DFT results

crystal	space group	lab value	method	shear modulus G [GPa]	Young's modulus of elasticity [GPa]
Fe₁₃Ge₂	P1̄	-	r²SCAN	75	196
TcCuAl₂	P4/mmm	-	r²SCAN	107	267
Fe₂CoAl₂B₂	Cmmm	-	r²SCAN	136	331
K₅Sc₃F₁₄	P4/mnc	-	r²SCAN	18	44
ZrAsTe	Immm	-	r2SCAN+D4	47	115
YRhGa	Pnma	-	r²SCAN	29	81
BaAl2As2O7	R32	-	r²SCAN	26	68
fcc Ni	-	shear modulus = 76 GPa (typical value), Young's modulus = 207 GPa (fcc, average)	r²SCAN	108	279
CsLiZnO₂	C2/c	-	r²SCAN	18	49
AlTeI	P2₁/c	-	r²SCAN	7	18
Pd2AgBi	Fm-3m	-	r2SCAN+rVV10	26	73
RbZnCl₃	Cmc2₁	-	r2SCAN+rVV10	7	17